First-principles data

orthorhombic BaSrSnGe in Amm2, orthorhombic
functional: r²SCAN
absorptive part of the interband relative permittivity at 0.5 eV: 9.0
absorptive part of the interband relative permittivity at 0.75 eV: 15
absorptive part of the interband relative permittivity at 1 eV: 6.6
absorptive part of the interband relative permittivity at 1.25 eV: 5.2
absorptive part of the interband relative permittivity at 1.5 eV: 4.4
absorptive part of the interband relative permittivity at 2 eV: 16

monoclinic Cu2Au2Ga in C2/c, monoclinic
functional: r²SCAN
absorptive part of the interband relative permittivity at 0.5 eV: 89
absorptive part of the interband relative permittivity at 0.75 eV: 58
absorptive part of the interband relative permittivity at 1 eV: 36
absorptive part of the interband relative permittivity at 1.25 eV: 29
absorptive part of the interband relative permittivity at 1.5 eV: 24
absorptive part of the interband relative permittivity at 2 eV: 9.9

monoclinic Ag5AsS5 in C2/m, monoclinic
functional: r²SCAN
absorptive part of the interband relative permittivity at 3 eV: 8.3
absorptive part of the interband relative permittivity at 5 eV: 7.1

L21 Co2TiGa
functional: r²SCAN
absorptive part of the interband relative permittivity at 3 eV: 23
absorptive part of the interband relative permittivity at 5 eV: 9.7

tetragonal La2MoC2 in P4_2/mnm, tetragonal
functional: r²SCAN
absorptive part of the interband relative permittivity at 3 eV: 13
absorptive part of the interband relative permittivity at 5 eV: 9.4

monoclinic SrRhGa11 in C2/m, monoclinic
functional: r²SCAN
absorptive part of the interband relative permittivity at 0.5 eV: 136
absorptive part of the interband relative permittivity at 0.75 eV: 100
absorptive part of the interband relative permittivity at 1 eV: 70
absorptive part of the interband relative permittivity at 1.25 eV: 58
absorptive part of the interband relative permittivity at 1.5 eV: 46
absorptive part of the interband relative permittivity at 2 eV: 30

orthorhombic TiRuPt in Amm2, orthorhombic
functional: r²SCAN
absorptive part of the interband relative permittivity at 0.5 eV: 64
absorptive part of the interband relative permittivity at 0.75 eV: 39
absorptive part of the interband relative permittivity at 1 eV: 37
absorptive part of the interband relative permittivity at 1.25 eV: 37
absorptive part of the interband relative permittivity at 1.5 eV: 36
absorptive part of the interband relative permittivity at 2 eV: 39

tetragonal TbCo2Ge2 in I4/mmm, tetragonal
functional: r²SCAN
absorptive part of the interband relative permittivity at 0.5 eV: 56
absorptive part of the interband relative permittivity at 0.75 eV: 29
absorptive part of the interband relative permittivity at 1 eV: 22
absorptive part of the interband relative permittivity at 1.25 eV: 18
absorptive part of the interband relative permittivity at 1.5 eV: 13
absorptive part of the interband relative permittivity at 2 eV: 13

CaYAg10 in Pmmm
functional: r²SCAN
absorptive part of the interband relative permittivity at 3 eV: 3.3
absorptive part of the interband relative permittivity at 5 eV: 4.4

tetragonal Mg2Ag9In in P4/mmm, tetragonal
functional: r²SCAN
absorptive part of the interband relative permittivity at 3 eV: 6.1
absorptive part of the interband relative permittivity at 5 eV: 3.1

tetragonal HoSe2 in P4/nmm, tetragonal
functional: r²SCAN
absorptive part of the interband relative permittivity at 0.5 eV: 2.3
absorptive part of the interband relative permittivity at 0.75 eV: 0.76
absorptive part of the interband relative permittivity at 1 eV: 0.49
absorptive part of the interband relative permittivity at 1.25 eV: 0.66
absorptive part of the interband relative permittivity at 1.5 eV: 0.86
absorptive part of the interband relative permittivity at 2 eV: 1.5

cubic CaV2Al20 in Fd-3m, cubic
functional: r²SCAN
absorptive part of the interband relative permittivity at 3 eV: 22
absorptive part of the interband relative permittivity at 5 eV: 6.7

tetragonal Ba2Au4In3Ge in P-4m2, tetragonal
functional: r²SCAN
absorptive part of the interband relative permittivity at 0.5 eV: 79
absorptive part of the interband relative permittivity at 0.75 eV: 55
absorptive part of the interband relative permittivity at 1 eV: 37
absorptive part of the interband relative permittivity at 1.25 eV: 32
absorptive part of the interband relative permittivity at 1.5 eV: 25
absorptive part of the interband relative permittivity at 2 eV: 15

orthorhombic HfCoIr in Imma, orthorhombic
functional: r²SCAN
absorptive part of the interband relative permittivity at 0.5 eV: 51
absorptive part of the interband relative permittivity at 0.75 eV: 48
absorptive part of the interband relative permittivity at 1 eV: 44
absorptive part of the interband relative permittivity at 1.25 eV: 42
absorptive part of the interband relative permittivity at 1.5 eV: 40
absorptive part of the interband relative permittivity at 2 eV: 33

rhombohedral CaAgAu4In2 in R-3m, rhombohedral
functional: r²SCAN
absorptive part of the interband relative permittivity at 0.5 eV: 77
absorptive part of the interband relative permittivity at 0.75 eV: 52
absorptive part of the interband relative permittivity at 1 eV: 47
absorptive part of the interband relative permittivity at 1.25 eV: 33
absorptive part of the interband relative permittivity at 1.5 eV: 20
absorptive part of the interband relative permittivity at 2 eV: 10

Sc3PdO in I4/mcm
functional: r²SCAN
absorptive part of the interband relative permittivity at 0.5 eV: 38
absorptive part of the interband relative permittivity at 0.75 eV: 17
absorptive part of the interband relative permittivity at 1 eV: 19
absorptive part of the interband relative permittivity at 1.25 eV: 17
absorptive part of the interband relative permittivity at 1.5 eV: 13
absorptive part of the interband relative permittivity at 2 eV: 12